Computed values

Q: What does r²SCAN molecular dynamics give for the recoil ejection of MoO from the surface of monolayer of MoS2, then modified (S replaced by 2 O: 8.6 per nm²) (kick along the outward normal to the group MoO as a whole with ligands that it shared with its neighbours, which has 3 Mo-S, 3 Mo-O and 1 O-Mo bonds to the surface and whose Mo lies 3.35 Å below the highest atom, 1.40 nm² cell at 0 K, one trajectory after a recoil of 11.96 eV, the departing fragment being the kicked atoms with any ligands that hung on them, less any that have broken away)?
A: The magnetic moment within the departing fragment's atomic spheres at 13.24 fs is 0.00 Bohr magnetons, the magnetic moment within the departing fragment's atomic spheres at 24.29 fs is 0.00 Bohr magnetons, the magnetic moment within the departing fragment's atomic spheres at 39.13 fs is 1.41 Bohr magnetons, the magnetic moment within the departing fragment's atomic spheres at 55.26 fs is 1.56 Bohr magnetons, the magnetic moment within the departing fragment's atomic spheres at 71.91 fs is 1.60 Bohr magnetons and the magnetic moment within the departing fragment's atomic spheres at 95.89 fs is 1.61 Bohr magnetons.